Simulation summary

r²SCAN+rVV10 run on C₁₇H₅₀Br in P1 finished: net magnetic moment = 0.00 μB per atom
r²SCAN run on Ac₂MnO₄ in P4₂/ncm finished: density = 8.69 g/cm³, energy above competing phases = 72 meV/atom, cohesive energy = 6.17 eV/atom
r²SCAN+U+rVV10 run on V₃BrCl₂F₆ in C2/m finished: largest atomic moment = 1.53 μB, magnetisation = 0.00 T, lead of parallel spins over the best other order = -12 meV per magnetic atom
r²SCAN run on AlNbO₄ (100) surface in I4₁md finished: surface energy = 0.82 J/m²
PBEsol, with HSE06's band energies run on zinc-blende AlP in F4̄3m finished: valley factor of the electrons = 3.3
r²SCAN run on Ge₃SiS₈ in Cc finished: electronic permittivity = 4.78
r²SCAN, for the best-conducting or the mean polarisation run on CuAl₄ in Cmmm finished: energy of the lowest plasmon for the best-conducting or the mean polarisation = 15.55 eV
r²SCAN+rVV10 run on Tl₃PbZrTe₄I in C2/c finished: bulk modulus = 26 GPa
GGA-PBEsol run on BaSnGeSbAs in P4₂, temperature: 300 (remark: without scattering by electrons) finished: lattice thermal conductivity in its best direction at 300 K by the Boltzmann equation in PBEsol = 0.36 W/(m K), mean lattice thermal conductivity with one isotope of each element at 300 K by the Boltzmann equation in PBEsol = 0.35 W/(m K), lattice thermal conductivity along a at 300 K by the Boltzmann equation in PBEsol = 0.36 W/(m K), lattice thermal conductivity along b at 300 K by the Boltzmann equation in PBEsol = 0.36 W/(m K), lattice thermal conductivity along c at 300 K by the Boltzmann equation in PBEsol = 0.32 W/(m K)
r²SCAN+rVV10 run on MgAl₂Se₄ in I4̄ finished: net magnetic moment = 0.00 μB per atom
r²SCAN run on Zr₂C in R3̄m finished: formation energy = -0.72 eV per atom
r²SCAN run on TlSe-type TlInS₂ finished: shear modulus = 13 GPa, Young's modulus = 34 GPa
r²SCAN+rVV10 run on Zr₄Al₅C₇ in P6₃/mmc finished: bulk modulus = 201 GPa
r²SCAN run on La3Ti4Si2N11 in P4bm, (001) surface (remark: may be polar) finished: surface energy = 1.62 J/m²
r²SCAN run on TiCu₃Si₂ in P4/nmm finished: formation energy = -0.28 eV per atom
r²SCAN run on LaRh₂PtB₂ in Cmmm finished: formation energy = -0.72 eV per atom
a fit to the RPA's screening (on r²SCAN's bands) run on BaSeO₃ in R3m finished: inverse range of the screening = 1.36 Å⁻¹
r²SCAN+U run on MnPdPt₂O₆ in P1 finished: formation energy = -0.88 eV per atom
r²SCAN run on ZnGaAlO₄ in Imma finished: calculated least direct gap = 3.98 eV
phonons at Γ and the response to a field (r²SCAN+rVV10) run on BaCu₂GeSe₄ in P3₁21 finished: static permittivity, as AMSET was given it = 11.8, polar phonon's effective energy = 19 meV
r²SCAN with the gap of HSE06, with independent particles run on delafossite CuRhO₂ finished: film's extinction coefficient k at 248 nm = 1.51, film's refractive index n at 248 nm = 2.93
r²SCAN+rVV10 run on HgGa₂SiAs₄ in I4̄ finished: volume = 23.1 Å³ per atom
r²SCAN run on VMo2Tc in Fm-3m finished: formation energy = -0.11 eV per atom
a fit to the RPA's screening (on r²SCAN's bands) run on BaPbSi in Pmn2₁ finished: inverse range of the screening = 1.11 Å⁻¹